DFT results

r2SCAN with independent particles and HSE06's gap, at long wavelengths predicts that HfTiSn2O6 (R3m, #160) (gap: HSE06, wavelength: 589, thickness: 500) has a n(0) (IPA) of 2.38 and an IPA birefringence Δn(0) in the static limit of 0.131.
r2SCAN with independent particles and HSE06's gap, at long wavelengths gives CsB3Se5 (P21/c) (gap: HSE06, wavelength: 589, thickness: 500) a n(0) (IPA) of 2.30 and an IPA birefringence Δn(0) in the static limit of 0.056.